{"formula": "low-density amorphous InGaZnO4 (4.75 g/cm³)", "case": "Zn atom (bonded to 4 O; 3.57 Å from the defect) at interstitial H (charge +1; as a hydroxyl; nearest metals In at 2.6 Å, In at 2.7 Å, Zn at 3.0 Å, Zn at 3.6 Å and Zn at 3.8 Å)", "xc": "HSE06 on r²SCAN geometries", "remark": "such values missed their lab check; a learned potential made the glass", "quadrupole coupling C_Q of ⁶⁷Zn [MHz]": 27.8}